First-principles data

r²SCAN+rVV10 gives the reaction HfCp(NMe2)3 → Hf(NMe2)3* + C5H5* (HfCp(NMe2)3 = (cyclopentadienyl)tris(dimethylamido)hafnium) on bare NiAl(110) (0.92 nm² cell) (remark: crowded by its periodic images) a Hf-C distance at the transition state (a bond that the reaction breaks, shortest of 5) of 3.15 Å, a Hf-C distance at the transition state (a bond that the reaction breaks, longest of 5) of 4.82 Å and a lower bound on the transition state's imaginary frequency of 26 cm-1.